Simulation summary

[r2SCAN, harmonic] Zn2CaF6 (space group P-31m): root-mean-square displacement of F along one axis at 298 K by r2SCAN = 0.115 Å
[r2SCAN, harmonic] Nd6C3F2 (space group C2/m), element: F: root-mean-square displacement of F along one axis at 298 K by r2SCAN = 0.128 Å